| Formula | Space group | System | Theory | Remark | Result |
|---|---|---|---|---|---|
| model SiOCH: methylated a-SiO<sub>2</sub>, 2.8 Si-CH<sub>3</sub> nm⁻², 1.4 OH nm⁻² | - | tricarbonyl(2,3-dimethylbutadiene)ruthenium adsorbed on a full inhibitor layer of acetic acid (bound by AcOH + OH* → C2H3O2* + H2O; 0.7 per nm²), 1.45 nm² supercell | transition-state theory on HSE06-D3(BJ)//r²SCAN+rVV10 | not checked against measurements; one patch of a glass that a learned potential made; the slab may have a lower form; with estimated vibrations | 150 °C rate constant for desorption as the intact molecule, as log10(k/s⁻¹) 11.7; 250 °C rate constant for desorption as the intact molecule, as log10(k/s⁻¹) 13.0 |
| dititanium nitride | P4<sub>2</sub>/mnm, #136 | F bound to the Ti vacancy, relative to the vacancy-free host, F adjacent to 5 Ti and 2 N, HF as F source and H<sub>2</sub> as by-product, pure Ti as reservoir for the removed Ti | r²SCAN | not checked against measurements | solution energy without ZPE correction 2.49 eV; heat of solution with zero-point correction 2.43 eV |
| TiCl3 adsorbed on N/Ti-terminated TiN(100) | - | - | RPBE//rev-vdW-DF2 | the same calculation in rev-vdW-DF2 missed its lab check on binding energies | free energy of adsorption with harmonic vibrational contributions at 200 °C and 10 Pa -0.40 eV; free energy of adsorption with harmonic vibrational contributions at 300 °C and 10 Pa -0.12 eV; free energy of adsorption with harmonic vibrational contributions at 400 °C and 10 Pa 0.16 eV |
| cleavage of fluorine from surface-bound AlH<sub>2</sub>F, with AlH<sub>2</sub> and F both staying adsorbed, on Al<sub>3</sub>Ti(110) terminated by aluminum | - | - | RPBE//rev-vdW-DF2 | - | activation barrier relative to the adsorbed reactant 0.53 eV; transition-state energy referenced to the vapour-phase reactant -0.86 eV |
| zinc-blende InP | F-43m | vacancy of In next to a vacancy of P, charge 0 | r²SCAN | - | 3-atom average of the P net atomic charge (Bader) at 2.9 Å from the defect center -0.67 e; 3-atom average of the In net atomic charge (Bader) at 3.7 Å from the defect center 0.76 e; 6-atom average of the In net atomic charge (Bader) at 4.3 Å from the defect center 0.79 e; 3-atom average of the In net atomic charge (Bader) at 5.1 Å from the defect center 0.80 e; 2-atom average of the P net atomic charge (Bader) at 5.3 Å from the defect center -0.82 e |
| electron-induced cleavage of a free RuI<sub>2</sub>(CO)<sub>3</sub> molecule into neutral RuI<sub>2</sub>(CO)<sub>2</sub>, the CO⁺ fragment ion and 2 outgoing electrons | - | - | PBE0-D3(BJ)//ωB97X-D3(BJ) | not checked against measurements | thermodynamic threshold (T = 0 K) 15.29 eV |
| amorphous form of InGaZnO<sub>4</sub> | - | Zn atom (bonded to 4 O; 3.60 Å from the defect) at an O vacancy (charge 0; the missing O was bonded to 1 In and 2 Ga; nearest metals Ga at 1.6 Å, Ga at 1.8 Å, In at 2.3 Å, Zn at 2.9 Å and Zn at 3.0 Å) | r²SCAN | such values missed their lab check; a learned potential made the glass | ⁶⁷Zn quadrupole coupling C_Q (eQV_zz/h) 22.1 MHz; electric field gradient asymmetry parameter 0.67 |
| surface reaction between N(CH<sub>3</sub>)<sub>2</sub>* and HCOOH* giving HN(CH<sub>3</sub>)<sub>2</sub>* and HCOO* on molybdenum (111) | - | - | rev-vdW-DF2 | not checked against measurements | reaction energy E<sub>rxn</sub>, non-interacting separate adsorbates -0.45 eV |
| amorphous In-Ga-Zn-O (In:Ga:Zn = 2:1:3) | - | O atom (bonded to 3 In and 1 Ga; 3.62 Å from the defect) at interstitial H (charge +1; as a hydroxyl; nearest metals Ga at 2.4 Å, In at 2.6 Å, In at 2.7 Å, In at 2.8 Å and In at 3.1 Å) | r²SCAN | such values missed their lab check; a learned potential made the glass | ¹⁷O quadrupole coupling constant (C_Q) -2.91 MHz; electric field gradient asymmetry parameter 0.70 |
| a-In-Ga-O (cation ratio In:Ga = 3:1) | - | In atom (bonded to 6 O; 3.93 Å from the defect) at an O vacancy (charge 0; the missing O was bonded to 2 In and 1 Ga; nearest metals Ga at 1.6 Å, In at 2.0 Å, In at 2.2 Å, Ga at 3.0 Å and In at 3.5 Å) | r²SCAN | not checked against measurements; a learned potential made the glass; with the core hole its sign may differ | In 1s binding energy shift without final-state effects, relative to the In average in the defect-free film 0.21 eV; In 1s binding energy shift in the initial-state approximation, relative to the same atom without the defect 0.04 eV |
| sapphire (alumina) | - | Ir<sub>Al</sub>, spin magnetic moments of 2 and 1 μB in charge states +2 and +1, respectively | DD-r²SCAN | - | ε(+/2+) − E<sub>v</sub> 1.93 eV; E<sub>c</sub> − ε(+/2+) 8.22 eV |
| substrate-free ZrO<sub>2</sub> film 8 cation layers thick, cut parallel to the (100) plane of the tetragonal P42/nmc crystal | - | indexed with a = 3.6 Å, b = 3.6 Å, c = 5.2 Å, 3 × (O → 2 F) per 37 Å² surface cell on each side | r²SCAN+rVV10 | not checked against measurements; it may have no barrier to the lower form; only metastable | tensile surface stress along the 5.20 Å in-plane lattice vector (compression negative) 2.14 N/m; surface stress ⊥ 5.20 Å cell edge (+ tensile, − compressive) -0.66 N/m; shear surface stress along the 5.20 Å cell edge (absolute value) 0.34 N/m |
| Si(111), with one OH on each top Si atom | - | etch step (*Si)3Si(OH) + HCl(g) → (*Si)3SiCl + H2O(g) (HCl replacing OH), 1.15 nm² cell | r²SCAN+rVV10 | this method missed its lab check on barriers; a higher saddle may lie on the way; a lower path may exist; the saddle covers only a later part of the step; the saddle covers only part of the step | reverse barrier height measured from the adsorbed product state 0.48 eV |
| amorphous In-Ga-Zn-O (In:Ga:Zn = 5:1:6) | - | O atom (bonded to 2 In and 2 Zn at 1.95 to 2.27 Å), quenched structure 1, no defects | HSE06 on r²SCAN geometries | such values missed their lab check; a learned potential made the glass | ¹⁷O quadrupole coupling constant (C_Q) 1.16 MHz |
| Ta at the coincidence interface of Ru(0001) with Ti-terminated TiN(111) | - | one solute atom per 1.01 nm², matched at 16:13 surface cells, rotated by 13.9°, TiN strained by 0.3% and 0.3% | r²SCAN | this method missed its lab check; an idealized interface, with no sites tried inside the TiN; the conductor would break within itself first | Rice-Wang change in cleavage work per impurity atom (negative when embrittling), impurity left on the TiN side of the cleaved interface 2.99 eV; segregation-induced change in W<sub>sep</sub> per unit area (solute staying on the TiN fracture surface) 0.47 J m-2 |
| H2 adsorbed on bare Ge(100), with buckled dimers (p(2×2)) | - | coverage 0.78 per nm², intact | r²SCAN+rVV10 | - | adsorbate net charge from Bader analysis 0.00 e; adsorbate-induced shift of the vacuum level -0.05 eV |